Simulation summary

| Formula | Space group | Case | Method | Result |
|---|---|---|---|---|
| tetragonal LaIr2Ga2 | I4/mmm | - | SevenNet-l3i5 (machine-learned potential) | shear modulus (Hill average) 30.01 GPa; Young's modulus (Hill average) 83.34 GPa; elastic constant C11 168.2 GPa; elastic constant C12 92.18 GPa; elastic constant C13 107.8 GPa; elastic constant C33 170.2 GPa |
| monoclinic MnFe2Co3 | C2/m | - | MEAM (force field) | shear modulus (Hill average) 61.17 GPa; Young's modulus (Hill average) 166.2 GPa; Poisson's ratio (Hill average) 0.358; longitudinal speed of sound in a polycrystal 5.766 km/s; transverse speed of sound in a polycrystal 2.708 km/s; elastic Debye temperature 403.3 K |
| orthorhombic Fe6Pt5Ni | Immm | - | EAM (force field) | shear modulus (Hill average) 49.09 GPa; Young's modulus (Hill average) 135.8 GPa; Poisson's ratio (Hill average) 0.383; longitudinal speed of sound in a polycrystal 4.131 km/s; transverse speed of sound in a polycrystal 1.799 km/s; elastic Debye temperature 260.7 K |
| Co4ZnAl3 | P4/mmm | - | PET-OMat-S (machine-learned potential) | shear modulus (Hill average) 104.3 GPa; Young's modulus (Hill average) 260.2 GPa; elastic constant C11 266.7 GPa; elastic constant C12 125.5 GPa; elastic constant C13 124.8 GPa; elastic constant C33 264.2 GPa |
| tetragonal TaTi2Mo13 | P4/mmm | - | PET-MAD-S 1.6 (machine-learned potential) | shear modulus (Hill average) 85.15 GPa; Young's modulus (Hill average) 219.8 GPa; elastic constant C11 316.8 GPa; elastic constant C12 103.9 GPa; elastic constant C13 104.8 GPa; elastic constant C33 316.4 GPa |
| tetragonal CuTlS2 | P-4m2 | - | PBEsol+D3(BJ) | shear modulus (Hill average) 21.22 GPa; Young's modulus (Hill average) 58.14 GPa; elastic constant C11 112.5 GPa; elastic constant C12 45.02 GPa; elastic constant C13 66.10 GPa; elastic constant C33 91.11 GPa |
| tetragonal MnFePtNi5 | P4/mmm | - | PET-OMat-S (machine-learned potential) | shear modulus (Hill average) 91.84 GPa; Young's modulus (Hill average) 213.8 GPa; elastic constant C11 177.4 GPa; elastic constant C12 65.00 GPa; elastic constant C13 72.37 GPa; elastic constant C33 180.9 GPa |
| tetragonal ordered CdS0.25Se0.25Te0.5 | P-4m2 | - | DFT-PBEsol | shear modulus (Hill average) 14.63 GPa; Young's modulus (Hill average) 39.82 GPa; elastic constant C11 73.32 GPa; elastic constant C12 29.42 GPa; elastic constant C13 41.59 GPa |
| trigonal BaFeSO6 | P312 | - | DFT-r2SCAN | shear modulus (Hill average) 57.30 GPa; Young's modulus (Hill average) 149.4 GPa; elastic constant C11 262.3 GPa; elastic constant C12 108.0 GPa; elastic constant C13 62.21 GPa; elastic constant C33 182.0 GPa |
| Ba2Y2Ge2O | I4/mmm | - | MACE-MPA-0+D3(BJ) (machine-learned potential) | shear modulus (Hill average) 29.15 GPa; Young's modulus (Hill average) 72.14 GPa; elastic constant C11 107.6 GPa; elastic constant C12 40.71 GPa; elastic constant C13 14.08 GPa; elastic constant C33 73.98 GPa |
| rhombohedral Zr2V2C3N | R-3m | - | SevenNet-l3i5 (machine-learned potential) | shear modulus (Hill average) 137.6 GPa; Young's modulus (Hill average) 348.5 GPa; elastic constant C11 482.0 GPa; elastic constant C12 171.6 GPa; elastic constant C13 171.7 GPa; elastic constant C33 301.8 GPa |
| vacancy-ordered double perovskite cesium hexabromoplatinate | - | - | DFT-PBEsol | shear modulus (Hill average) 6.51 GPa; Young's modulus (Hill average) 16.33 GPa; elastic constant C11 17.56 GPa; elastic constant C12 7.85 GPa; elastic constant C44 7.92 GPa |
| orthorhombic TiSe5 | Cmcm | - | rev-vdW-DF2 | shear modulus (Hill average) 14.19 GPa; Young's modulus (Hill average) 36.81 GPa; Poisson's ratio (Hill average) 0.298 |
| tetragonal Zr4HfC4 | I4/m | - | PET-OMAD-S (machine-learned potential) | shear modulus (Hill average) 122.3 GPa; Young's modulus (Hill average) 297.3 GPa; elastic constant C11 349.2 GPa; elastic constant C12 77.23 GPa; elastic constant C13 79.30 GPa; elastic constant C33 401.6 GPa |
| full-Heusler TiFe2Ge | Fm-3m | - | SevenNet-0 (machine-learned potential) | shear modulus (Hill average) 46.43 GPa; Young's modulus (Hill average) 129.1 GPa; elastic constant C11 234.2 GPa; elastic constant C12 178.0 GPa; elastic constant C44 65.07 GPa; Poisson's ratio (Hill average) 0.391 |
| tetragonal K2ZrF4Br2 | I4/mmm | - | DFT-PBEsol | shear modulus (Hill average) 5.91 GPa; Young's modulus (Hill average) 15.92 GPa; Poisson's ratio (Hill average) 0.347; longitudinal speed of sound in a polycrystal 2.858 km/s; transverse speed of sound in a polycrystal 1.384 km/s |
| orthorhombic TaAu3 | Pmmn | - | PET-OMat-S (machine-learned potential) | shear modulus (Hill average) 54.63 GPa; Young's modulus (Hill average) 147.9 GPa; Poisson's ratio (Hill average) 0.353; longitudinal speed of sound in a polycrystal 3.644 km/s; transverse speed of sound in a polycrystal 1.736 km/s; elastic Debye temperature 223.2 K |
| cubic La2Ni2O7 | Fd-3m | - | DFT-PBEsol | shear modulus (Hill average) 69.87 GPa; Young's modulus (Hill average) 185.2 GPa; elastic constant C11 247.4 GPa; elastic constant C12 141.6 GPa; elastic constant C44 84.17 GPa; Poisson's ratio (Hill average) 0.325 |
| Pt5CoAl4 | P4/mmm | - | PET-OMat-S (machine-learned potential) | shear modulus (Hill average) 52.61 GPa; Young's modulus (Hill average) 144.3 GPa; elastic constant C11 251.3 GPa; elastic constant C12 134.4 GPa; elastic constant C13 171.7 GPa; elastic constant C33 222.2 GPa |
| trigonal Hf2Nb3CrN6 | P3m1 | - | MACE-MPA-0 (machine-learned potential) | shear modulus (Hill average) 106.4 GPa; Young's modulus (Hill average) 283.5 GPa; elastic constant C11 413.8 GPa; elastic constant C12 200.2 GPa; elastic constant C13 232.8 GPa; elastic constant C33 374.9 GPa |
| trigonal Cd2Hg4S5Se | P3m1 | - | PET-OMat-S (machine-learned potential) | shear modulus (Hill average) 16.24 GPa; Young's modulus (Hill average) 43.82 GPa; elastic constant C11 71.43 GPa; elastic constant C12 41.09 GPa; elastic constant C13 32.27 GPa; elastic constant C33 82.12 GPa |
| trigonal Cd5HgSe4Te2 | P3m1 | - | PET-OMat-S+D3(BJ) (machine-learned potential) | shear modulus (Hill average) 12.99 GPa; Young's modulus (Hill average) 35.57 GPa; elastic constant C11 62.92 GPa; elastic constant C12 38.66 GPa; elastic constant C13 32.75 GPa; elastic constant C33 73.01 GPa |
| Be3ZnTe3S | Imm2 | Cm order with 42% unlike pairs | PET-OMAD-S+D3(BJ) (machine-learned potential) | shear modulus (Hill average) 36.85 GPa; Young's modulus (Hill average) 93.38 GPa; highest zone-centre vibration of the computed cell 541.2 cm⁻¹; energy relative to the R3m order 6.868 meV/atom; Poisson's ratio (Hill average) 0.267; longitudinal speed of sound in a polycrystal 4.766 km/s |
| Ru6Al5Pb | Cmmm | - | PET-MAD-S 1.6 (machine-learned potential) | shear modulus (Hill average) 100.4 GPa; Young's modulus (Hill average) 257.4 GPa; Poisson's ratio (Hill average) 0.282; longitudinal speed of sound in a polycrystal 5.953 km/s; transverse speed of sound in a polycrystal 3.281 km/s; elastic Debye temperature 450.9 K |
| rhombohedral RbZn4P3 | R-3m | - | DFT-PBEsol | shear modulus (Hill average) 34.01 GPa; Young's modulus (Hill average) 84.85 GPa; elastic constant C11 126.6 GPa; elastic constant C12 41.61 GPa; elastic constant C13 23.22 GPa |
| Cu2ZnSiTe3S | Pc | - | PET-MAD-S 1.6+D3(BJ) (machine-learned potential) | shear modulus (Hill average) 27.15 GPa; Young's modulus (Hill average) 71.14 GPa; Poisson's ratio (Hill average) 0.310; longitudinal speed of sound in a polycrystal 4.218 km/s; transverse speed of sound in a polycrystal 2.213 km/s; elastic Debye temperature 256.2 K |
| Ba3GeO | Pm-3m | - | DFT (LDA) | shear modulus (Hill average) 28.27 GPa; Young's modulus (Hill average) 70.68 GPa; elastic constant C11 94.22 GPa; elastic constant C12 23.60 GPa; elastic constant C44 24.35 GPa; Poisson's ratio (Hill average) 0.250 |
| VSn3S5Se3 | Cm | - | SevenNet-0 (machine-learned potential) | shear modulus (Hill average) 14.83 GPa; Young's modulus (Hill average) 38.27 GPa; Poisson's ratio (Hill average) 0.290; longitudinal speed of sound in a polycrystal 3.327 km/s; transverse speed of sound in a polycrystal 1.809 km/s; elastic Debye temperature 206.7 K |
| hexagonal Y3Ni2ZnAl3 | P-62m | - | SevenNet-0 (machine-learned potential) | shear modulus (Hill average) 22.83 GPa; Young's modulus (Hill average) 62.65 GPa; elastic constant C11 109.8 GPa; elastic constant C12 64.46 GPa; elastic constant C13 72.12 GPa; elastic constant C33 98.31 GPa |
| monoclinic ordered Sr0.5Ca0.5LaAgS3 | Pm | - | MACE-MPA-0 (machine-learned potential) | shear modulus (Hill average) 26.20 GPa; Young's modulus (Hill average) 67.12 GPa; Poisson's ratio (Hill average) 0.281; longitudinal speed of sound in a polycrystal 4.356 km/s; transverse speed of sound in a polycrystal 2.404 km/s; elastic Debye temperature 273.3 K |
| hexagonal Mn2IrN | P-6m2 | - | SevenNet-0 (machine-learned potential) | shear modulus (Hill average) 33.11 GPa; Young's modulus (Hill average) 95.83 GPa; elastic constant C11 362.9 GPa; elastic constant C12 285.9 GPa; elastic constant C13 262.0 GPa; elastic constant C33 379.9 GPa |
| tetragonal Pb2SnZnTe4 | P4/mmm | - | PET-MAD-S 1.6 (machine-learned potential) | shear modulus (Hill average) 20.94 GPa; Young's modulus (Hill average) 53.52 GPa; elastic constant C11 66.39 GPa; elastic constant C12 38.57 GPa; elastic constant C13 12.86 GPa; elastic constant C33 100.5 GPa |